DFT results

crystal; symmetry; method; remark; average first-shell bond length around the Sn site [angstrom]
Sn5Si2C3; Cm; DFT-PBEsol; -; 2.778
monoclinic Sn4SOSeTe; Pm, No. 6; rVV10; -; 2.680
monoclinic Sn3N2P2; P2_1/m, No. 11; DFT-PBEsol; -; 2.137
monoclinic GeCSn6; Cm, No. 8; DFT-r2SCAN; -; 2.740
Sn3SO6; P21/m; rev-vdW-DF2; -; 2.257
monoclinic Al8C3Sn3; C2/m, No. 12; DFT-PBEsol; -; 2.746
monoclinic SnSi2C3; Cm, No. 8; DFT-PBEsol; -; 2.431
trigonal Sn2CGe; P3m1, No. 156; DFT-PBE; doubtful: the result may have an error that comes from the set-up or the analysis; 2.419
monoclinic tin oxide SnO2; C2/m, No. 12; DFT-PBE; -; 2.090
monoclinic Sn4SSeTe2; Pm, No. 6; rVV10; -; 2.880
monoclinic Sn6C5Ge; Cm, No. 8; DFT-PBE; -; 2.238